First-principles data

Compound	System	Method	Remark	Result
(11-20)-oriented w-BN surface	11.5 Å thick film	PBEsol	doubtful: it includes the strain energy of another functional's geometry	surface energy 2.52 J/m²
β-HGaO2	Ga-site Mg, 1 of 8 replaced	PBEsol	-	net spin moment of the cell 0.999 μB; largest spin moment on one atom 0.145 μB